{"compound": "h-BN", "space_group": "P63/mmc", "system": "Be on B's site next to C on N's site, at the measured lattice, charge 0, spin 1, about C2v symmetry, nucleus: B with 3 N at 1.41 to 1.47 Å, 3.05 Å from the atom with the most spin, mean of 2 alike", "method": "HSE06", "remark": "the ground state is unsure; in a test radical the isotropic part was over 25% off the all-electron value", "A(¹¹B) principal value (smallest in magnitude) [MHz]": -0.60, "middle ¹¹B hyperfine tensor eigenvalue (ordered by magnitude) [MHz]": -2.20, "¹¹B hyperfine tensor eigenvalue of largest magnitude [MHz]": -2.27, "core spin-polarisation contribution to the ¹¹B Fermi contact term [MHz]": -0.27}